Within MACE-MPA-0 (machine-learned potential), the neutral calcium vacancy (11-fold site) in orthorhombic Ca3GeO (#74) (30-atom supercell, referenced to the pure elements) is found to have a defect formation energy of 1.3 eV. The neutral cadmium vacancy in tetragonal cadmium diarsenide (#98) (Cd-rich case, periodic cell with 24 atoms) was studied in LDA (remark: doubtful: it includes the strain energy of another functional's geometry), where its defect formation energy equals 2.1 eV. A neutral zirconium-on-molybdenum antisite defect in hexagonal MoZrN2 (#187) (36-atom supercell, referenced to the pure elements) was studied in WC (remark: doubtful: it includes the strain energy of another functional's geometry), where its defect formation energy equals -2.7 eV. Within PBE, a neutral phosphorus-on-sulfur antisite defect (site 2 of 3) in orthorhombic TiP2S6 (#43) (36-atom supercell, referenced to the pure elements) (remark: doubtful: it includes the strain energy of another functional's geometry) is found to have a defect formation energy of 2.0 eV. The neutral aluminum vacancy (site 3 of 5) in trigonal Al5BN4P2 (#156) (36-atom supercell, referenced to the pure elements) was studied in PBE (remark: doubtful: it includes the strain energy of another functional's geometry), where its defect formation energy equals 1.3 eV. Within LDA, a neutral O interstitial in ZrSnS2Se2 (Pm) (24-atom cell, from the pure elements) (remark: doubtful: it includes the strain energy of another functional's geometry) is found to have a defect formation energy of -2.7 eV. The neutral arsenic vacancy (site 2 of 5) in monoclinic Al4GaAs5 (#8) (30-atom supercell, referenced to the pure elements) was studied in PBEsol (remark: doubtful: it includes the strain energy of another functional's geometry), where its defect formation energy equals 3.9 eV. Within PBE, the neutral oxygen vacancy in rhombohedral TiLa2ZnO6 (#148) (30-atom supercell, referenced to the pure elements) is found to have a defect formation energy of 4.8 eV. A neutral Os vacancy in Os (P63/mmc) (36-atom cell, from the pure elements) was studied in PBEsol (remark: doubtful), where its defect formation energy equals 3.4 eV. A neutral Cl vacancy (next to 6 K) in CsK3Cl4 (Pm-3m) (32-atom cell, from the pure elements) was studied in SevenNet-l3i5 (machine-learned potential), where its defect formation energy equals 2.7 eV. The neutral nitrogen vacancy (next to 6 Mo) in hexagonal Mo3WN4 (#187) (32-atom supercell, referenced to the pure elements) was studied in vdW-DF (remark: doubtful: it includes the strain energy of another functional's geometry), where its defect formation energy equals 1.4 eV. Within PBE+D3(BJ), a neutral selenium-on-tungsten antisite defect (site 2 of 3) in trigonal MoW3SSe7 (#156) (36-atom supercell, referenced to the pure elements) is found to have a defect formation energy of 4.9 eV. Within rev-vdW-DF2, a neutral antimony-on-tellurium antisite defect (3-fold site) in rhombohedral SnSb2S2Te2 (#160) (28-atom supercell, referenced to the pure elements) (remark: doubtful) is found to have a defect formation energy of 0.1 eV. Within SevenNet-l3i5 (machine-learned potential), a neutral W vacancy in MoW2N3 (R32) (24-atom cell, from the pure elements) is found to have a defect formation energy of -0.6 eV. A neutral I-on-S antisite in SbSI (Pnma) (24-atom cell, from the pure elements) was studied in PBE+D3(BJ), where its defect formation energy equals 1.2 eV. Within PBE, the neutral indium vacancy (site 1 of 3) in trigonal AlInN2 (#156) (36-atom supercell, referenced to the pure elements) is found to have a defect formation energy of 5.8 eV. Within PBEsol, a neutral O vacancy in corundum-type In2O3 (R-3c) (40-atom cell, O-rich) is found to have a defect formation energy of 3.7 eV. Neutral hydrogen at an interstitial site in trigonal AlGaP2 (#156) (36-atom supercell, referenced to the pure elements) was studied in WC (remark: doubtful: it includes the strain energy of another functional's geometry), where its defect formation energy equals 2.0 eV. Within SevenNet-l3i5 (machine-learned potential), the neutral tantalum vacancy (3-fold site) in triclinic NbTa2CN2 (#1) (36-atom supercell, referenced to the pure elements) is found to have a defect formation energy of 4.0 eV. Within PBEsol, the neutral tellurium vacancy (site 4 of 4) in monoclinic Zn2Hg3SeTe4 (#8) (30-atom supercell, referenced to the pure elements) is found to have a defect formation energy of 1.6 eV. A neutral Ga-on-In antisite (site 2 of 4) in In4Al3GaSe12 (R3) (40-atom cell, from the pure elements) was studied in LDA (remark: doubtful: it includes the strain energy of another functional's geometry), where its defect formation energy equals 0.4 eV. The neutral gallium vacancy in tetragonal GaSc3N4 (#123) (32-atom supercell, referenced to the pure elements) was studied in PBEsol, where its defect formation energy equals 4.7 eV. Within MACE-MPA-0 (machine-learned potential), neutral hydrogen at an interstitial site in ringwoodite (magnesium orthosilicate) (28-atom supercell, referenced to the pure elements) is found to have a defect formation energy of 1.5 eV. Within PET-OMat-S (machine-learned potential), a neutral titanium-on-zirconium antisite defect in rhombohedral AlZr3Ti2 (#155) (24-atom supercell, referenced to the pure elements) is found to have a defect formation energy of 0.0 eV.